Zr₃TiC₂Sn₂ (P3m1, trigonal) / mTASK / mean density of states in a window of roughly ±0.2 eV centred on EF: 0.381 states/eV per atom
MnFe2Pt2Ni5 (P4mm), -2.4% uniaxial strain along [001] / DFT-PBEsol / volume per atom: 11.8 Å3/atom
Al₄GaInN₂As₄ (C2/m, monoclinic) / DFT-PBEsol / volume per atom: 15.2 Å3/atom
C18H18Br2N2O2 (P-1), at 1 GPa / HSE06+D3(BJ) (remark: without LO-TO splitting) / highest-frequency Γ mode without LO–TO splitting: 3458 cm^-1